DFT results

- ZrSSe in P21/m: PET-OMAD-S+D3(BJ) (machine-learned potential) frequency of the lowest Γ-point optical mode (negative values denote imaginary frequencies) 80.68 cm-1